DFT results

compound & space group & case & functional & remark & E$_f$ [eV] \\
\hline
Ni$_6$In$_2$C & No. 225 & neutral V$_{In}$, 36-atom host supercell, chemical potentials taken from the elemental phases & r2SCAN+rVV10 & - & 2.21 \\
HfNiGe & No. 216 & neutral Ni$_{i}$, 24-atom host supercell, chemical potentials taken from the elemental phases & LDA & doubtful: it includes the strain energy of another functional's geometry & 0.54 \\